amorphous oxide with a metal composition of In:Ga:Zn = 3:2:1, H atom (neighbours In at 1.77 Å (which has 4 O); nearest O at 2.64 and 2.75 Å) at an O vacancy holding one H (charge -1; as H on metal; the missing O was bonded to 2 In, 1 Ga and 1 Zn; nearest metals Ga at 1.6 Å, In at 2.1 Å, In at 2.2 Å, Zn at 2.9 Å and Zn at 3.0 Å) by HSE06 on r2SCAN geometries (remark: such values missed their lab check, which had only other elements; a learned potential made the glass; it may ionize in a larger cell; metals trap two of the electrons, and in HSE06 such forms are almost never as stable as charge +1) -> ²H C_Q 0.051 MHz, asymmetry parameter η of the electric field gradient tensor 0.03